First-principles data

triclinic Ca3Al3N5 (#2) was studied in HSE06 hybrid DFT, where its calculated VBM–CBM gap equals 3.82 eV.
orthorhombic Sr3PdAs2 (#62) was studied in HSE06 with spin-orbit coupling, where its calculated VBM–CBM gap equals 0.58 eV.
monoclinic BiInTe (#12) was studied in HSE06 hybrid DFT, where its calculated VBM–CBM gap equals 0.61 eV.
Within HSE06 hybrid DFT, monoclinic Mo4O11 (#14) is found to have a calculated VBM–CBM gap of 0.00 eV.
Within HSE06 hybrid DFT, tetragonal Cs2TcI4Cl2 (#139) is found to have a calculated VBM–CBM gap of 1.85 eV.
Within HSE06 hybrid DFT, Ti16Sn3RuO40 (P1) is found to have a calculated VBM–CBM gap of 2.39 eV.
monoclinic ReSbO6 (#11) was studied in HSE06 hybrid DFT, where its calculated VBM–CBM gap equals 2.95 eV.
Within DD-r2SCANH with spin-orbit coupling, NaGaTe2 (I-42d) is found to have a calculated VBM–CBM gap of 2.62 eV.